Calculated properties

With HSE06, we obtain for lead incorporated on the gallium sublattice (PbGa) in monoclinic Ga2O3 (charge 0, spin 1/2, on the Ga site with 6 O at a mean 2.00 Å, about Cs symmetry, nucleus: Pb with 6 O at 2.19 to 2.35 Å, part of the defect and with the most spin) (remark: this charge is never the stable one; the isotropic part lacks core polarization) an A_iso(²⁰⁷Pb) of 40037 MHz and a b for ²⁰⁷Pb (A∥ = a + 2b) of -11.3 MHz.

Calculations on lead incorporated on the silicon sublattice (PbSi) in beta-Si3N4 (space group P63/m, no. 176) (charge -1, spin 1/2, about Cs symmetry, nucleus: Pb with 4 N at 2.12 to 2.15 Å, part of the defect and with the most spin) with HSE06 (remark: this charge is never the stable one; the isotropic part lacks core polarization) yield an A_iso(²⁰⁷Pb) of 33809 MHz and a b for ²⁰⁷Pb (A∥ = a + 2b) of -32.2 MHz.